Calculated properties

the elementary step Al(CH₃)₂Cl₂* → Al(CH₃)Cl₂* + CH₃* over Al/Cu-terminated η2-CuAl(001) with lattice axes ordered b < c < a was studied in r²SCAN+rVV10//rev-vdW-DF2 (remark: this method puts whole depositions too far uphill), where its energy change of the surface reaction, each species adsorbed on its own equals -0.58 eV. The (Al_Ga–Zn_Ga) defect complex in β-Ga₂O₃ (charge +1, spin 1, on the Ga site with 4 O at a mean 1.84 Å and the Ga site with 6 O at a mean 2.00 Å, about C1 symmetry, nucleus: Zn with 4 O at 1.85 to 2.02 Å, part of the defect, 2.02 Å from the atom with the most spin) was studied in PBEsol on HSE06 geometries, where its ⁶⁷Zn quadrupolar coupling constant CQ equals -25.0 MHz and its spin density integrated over the atom's Voronoi cell equals 0.026 electrons. gaseous PH(NH2) (name: amidohydridophosphorus) was studied in G0W0@ωB97X-D3(BJ)//ωB97X-D3(BJ) (remark: not checked against measurements; a structure keeps a stray imaginary mode), where its IE of occupied level 7, numbered from the top with degenerate levels merged equals 14.7 eV, its IE of occupied level 8, numbered from the top with degenerate levels merged equals 17.8 eV, its IE of occupied level 9, numbered from the top with degenerate levels merged equals 19.5 eV, its IE of occupied level 10, numbered from the top with degenerate levels merged equals 20.1 eV and its IE of occupied level 11, numbered from the top with degenerate levels merged equals 27.7 eV. Within r²SCAN on HSE06 geometries, the (Mg_Al–Zr_Al) defect complex in sapphire (Al₂O₃) (charge -1, spin 1/2, about C1 symmetry, nucleus: O with 3 Al at 1.80 to 1.95 Å and 1 Zr at 2.09 Å, 2.09 Å from the atom with the most spin) is found to have a CQ(¹⁷O) of 2.29 MHz and a spin density integrated over the atom's Voronoi cell of 0.067 electrons. An In atom (bonded to 6 O; to 5 O without the defect; 2.63 Å from the defect) at interstitial H (charge +1; as a hydroxyl; nearest metals In at 2.6 Å, Zn at 2.7 Å, In at 2.7 Å, Ga at 2.7 Å and In at 3.0 Å) in In-Ga-Zn oxide (amorphous, 2:1:2 metal atomic ratio) was studied in HSE06 on r²SCAN geometries (remark: such values missed their lab check, which had only other elements; a learned potential made the glass), where its ¹¹⁵In nuclear quadrupole coupling constant (C_Q) equals 303 MHz. interstitial H in amorphous SnO2 was studied in DD-PBE0 (remark: a learned potential made the glass; not checked against measurements; only 6 of 18 sites gave a value; in r2SCAN it would probably ionise first at some sites), where its standard deviation among sites of the lowest barrier to a single H jump between cations, q = -1 equals 0.73 eV. C on N's site next to C on N's site in Si2N2O in Cmc21 (charge 0, spin 1, about C1 symmetry, nucleus: Si with 1 O at 1.62 Å, 2 N at 1.72 to 1.73 Å and 1 C at 1.80 Å, 4.15 Å from the atom with the most spin) was studied in r²SCAN on HSE06 geometries (remark: the isotropic part lacks core polarization), where its isotropic hyperfine constant a(²⁹Si) equals 18.3 MHz and its anisotropic HF interaction constant b for ²⁹Si (defined by A∥ = a + 2b) equals -0.63 MHz. The band of the Si-O stretch of OH bonded to Hf and Si (2 modes per cell) at the reacting site after the step O-H* + HfCl4 → O-HfCl3* + HCl on 4H-SiC(0001) passivated with one OH group per surface silicon (lateral cell size 1.0 nm²) was studied in r²SCAN+rVV10 (remark: not checked against measurements; an idealized termination; the product may have lower forms), where its surface-normal component of the infrared intensity per cell equals 25 km/mol.